{"formula": "V_O near the a-Y2O3/a-SiO2 interface", "case": "2-coordinated site (all Si) in amorphous SiO2, 4.3 Å away from interface 1", "xc": "HISS", "remark": "one site in one model; not converged with the cell's size; the same calculation in HSE06 missed its lab check", "effective U for charge state +1 [eV]": -2.24}
{"formula": "O_i near the a-Al2O3/a-In3GaZn2O8 interface", "case": "located 2.4 Å from interface 1 within a-In3GaZn2O8, at q = +2 bonded to 2 Ga + 1 O, at q = -2 bonded to 2 Ga + 1 Zn", "xc": "TASK", "remark": "one site in one model; the defect moves or rebonds away from this site; not converged with the cell's size; its depth differs with its charge; the same calculation in HSE06 missed its lab check", "effective U for charge state -1 [eV]": -0.49}